DFT results

formula; space group; system; measured; theory; remark; formation energy [eV per atom]
HfSiCSn; P3m1; -; -; optB88-vdW; doubtful: it includes the strain energy of another functional's geometry; 0.39
Ru3Ge; Pm-3m; -; -; PBE+rVV10L; doubtful: it includes the strain energy of another functional's geometry; 0.24
Si₃CGe₂; Cm; -; -; PBEsol; -; 0.23
ordered Zn₀.₂₅Cd₀.₇₅O; Pm3̄m; -; -; PBE; -; -1.02
ordered Zr₀.₅Ti₀.₅Si₂; F222; -; -; optB88-vdW; doubtful: it includes the strain energy of another functional's geometry; -0.40
NaLiTa2O6; R32; -; -; PBE; -; -2.65
TaC; P6₃mc; P63mc starting geometry (form 1); TaC (Fm-3m): formation enthalpy -0.7467 eV/atom (298 K); PET-OMAD-S (machine-learned potential); -; -0.06
ZrSi₂C₃; P6₃mc; -; -; PBEsol; doubtful: it includes the strain energy of another functional's geometry; -0.03
ZrSi₃C₂Ge₂; P3m1; -; -; PBE; doubtful: it includes the strain energy of another functional's geometry; 0.19
AgSbTe₂; P4/mmm; -; AgSbTe2 (Fm-3m): formation enthalpy -44.5 kJ/mol (298 K, EMF); PBE; -; -0.03
Cu₆WTa; P6̄m2; -; -; PBEsol; -; 0.29
CoCuAgO₂; Pnma; -; -; PBE+U; -; -0.77
Ti2CrS2Se4; P3m1; -; -; rev-vdW-DF2; -; -1.01
NbTiO₄; Cmmm; -; -; revPBE; doubtful: it includes the strain energy of another functional's geometry; -2.60
CdGeO₃; R3̄c; -; -; r²SCAN; -; -1.58
Ti₂AlLiO₆; Pmm2; -; -; SevenNet-0 (machine-learned potential); -; -2.76
InVO4; Cmmm; -; -; r²SCAN; -; -2.09
Co₄B₃; C2/c; -; -; PET-OMat-S (machine-learned potential); -; -0.27
Sn2GeSiO8; Cmmm; -; -; PBEsol; doubtful: it includes the strain energy of another functional's geometry; -1.91
Al₈Mn₄Ta; I4/mmm; -; -; BLYP; -; -0.25
Cd₂YKCl₈; Cm; -; -; PBEsol; -; -1.59
Au2Ag3Pd3In2; Pm; Pm order with 58% unlike pairs; -; PBEsol; -; -0.08
WSSe; R3m; -; -; MS2; doubtful: it includes the strain energy of another functional's geometry; -0.67
SnZrO₄; C2; -; -; PBEsol; -; -2.25